Simulation summary

At the r2SCAN+U+rVV10 level, CoSnWO6 in P2/c shows a calculated density of 7.53 g/cc and an energy relative to competing phases of 13 meV per atom. According to r2SCAN+rVV10, ScC3N5 in P-1 has a calculated density of 1.92 g/cc, an energy relative to competing phases of 47 meV per atom, an E_coh of 6.21 eV per atom and a total density of states (TDOS) at E_F of 0.00 per eV per atom. At the r²SCAN level, beryllium carbonate in R-3c shows an E_form of -1.79 eV per atom. In experiments on BeCO3 (phase not stated), the formation enthalpy is -1025.1 kJ/mol (298.15 K). At the r2SCAN+U level, MnFeF5 in C2/c shows a largest atomic magnetic moment of 4.13 μ_B and an energy of the lowest non-ferromagnetic order relative to the ferromagnetic state of -83 meV per magnetic atom.